Simulation summary

The recoil ejection of SiBr from the surface of Si(100)-(2×1), with one Br on each dimer atom (kick along the outward normal to the group SiBr as a whole, which has 3 Si-Si bonds to the surface and whose Si lies 2.10 Å below the highest atom, 1.18 nm² cell at 0 K, one trajectory after a recoil of 17.36 eV) was studied in r²SCAN molecular dynamics, where its SiBr center-of-mass kinetic energy along the surface normal at 77.09 fs equals 8.54 eV, its SiBr center-of-mass kinetic energy along the surface normal at 90.5 fs equals 8.20 eV and its SiBr center-of-mass kinetic energy along the surface normal at 103.54 fs equals 8.04 eV.